Simulation summary

r2SCAN meta-GGA run on Co2Cu5 intermetallic (#12), (100) facet, 4.1 Å slab finished: surface energy γ = 1.94 J/m²
DFT (PBEsol) run on δ′-Ti2N (I41/amd), Nb substituting for Ti, 1 in 20 finished: electronic DOS in a window of about ±0.4 eV centered on the Fermi energy = 0.476 states/eV per atom
r²SCAN+rVV10 run on PdTe2 (P-3m1) finished: electronic DOS in a window of about ±0.4 eV centered on the Fermi energy = 0.438 states/eV per atom
r²SCAN+rVV10 run on coesite (SiO2), selenium dopant on an oxygen site (Se_O) (site 2 of 5), on 1 of 16 sublattice sites finished: theoretical widest DOS gap near the Fermi level EF = 4.366 eV, theoretical electronic gap between occupied and empty levels = 4.366 eV; vs measured: undoped SiO2 (phase not stated): band gap 9.0 eV (300 K)
DFT (PBEsol) run on Ag2CdSiS4 (#121) finished: orientationally averaged effective hole mass (harmonic average) = 0.877 m_e, Hill-averaged shear modulus GH = 18.32 GPa, VRH-averaged elastic modulus E = 50.48 GPa, elastic modulus C11 = 84.95 GPa, elastic modulus C12 = 61.91 GPa
DFT (PBEsol) run on (110) Heusler ZrNi2In surface, 8.8 Å slab finished: electron work function = 4.04 eV
r2SCAN meta-GGA run on Sc3IrGa2Al3 intermetallic (#189), (10-10) facet, 11.5 Å slab finished: average nearest-neighbor distance = 2.637 Å, slab thickness between the outermost nuclei = 10.29 Å, shortest interatomic contact = 2.572 Å
PBEsol0 run on GeSi13 (#146) finished: theoretical widest DOS gap near the Fermi level EF = 1.668 eV, theoretical electronic gap between occupied and empty levels = 1.668 eV